Task: estimate the PBEsol ΔSCF on r²SCAN+rVV10 geometries result for a C atom (bonded to 3 H and C; 4.0 Å above the adsorbate-free surface's top heavy atom) of intact adsorbed Si(OEt)4 on bare RuAl(110) (coverage 1.00 per nm²) (remark: not checked against measurements; at best metastable, as a reacted form is lower; the hole is probably overscreened in this small cell; a charge-transfer final state, so the main line may lie higher).
Answer: core-level C 1s binding-energy shift (relative to C bonded to 3 H and C in gaseous Si(OEt)4, after adding the adsorbate-free surface's work function) -0.65 eV

Task: estimate the PBEsol ΔSCF on r²SCAN+rVV10 geometries result for a C atom (bonded to 2 C and N) of intact adsorbed aniline on bare Cu(111) (coverage 1.14 per nm²) (remark: not checked against measurements).
Answer: core-level C 1s binding-energy shift (relative to C bonded to N and 2 C in gaseous aniline, after adding the adsorbate-free surface's work function) -0.72 eV

Q: What does r²SCAN ΔSCF give for interstitial C paired with substitutional N (Cᵢ–N_Si) in diamond cubic Si (charge -1, atom: C with 4 Si at 1.94 to 2.00 Å, part of the defect) (remark: such values missed their lab check; one k-point can split like atoms by about 0.3 eV)?
A: The core-level C 1s binding-energy shift (relative to C on Si's site at charge 0) is -0.78 eV, the initial-state part of the C 1s shift (relative to C on Si's site at charge 0) is -0.82 eV and the final-state (screening) part of the C 1s shift (relative to C on Si's site at charge 0) is 0.04 eV.

Task: estimate the PBEsol ΔSCF on r²SCAN+rVV10 geometries result for a C atom (in C6H10; bonded to 2 C, and to N of the surface) of reacted 3-hexyne (inserted into a surface Si-N bond) on amorphous Si3N4 with 4.3 NH2 and 4.3 NH per nm² (coverage 0.86 per nm²) (remark: not checked against measurements; one small patch, and a learned potential made the glass; the surface is metastable, as it has a lower form; other products may be lower).
Answer: core-level C 1s binding-energy shift (relative to C bonded to 2 C in gaseous hexyne) -0.70 eV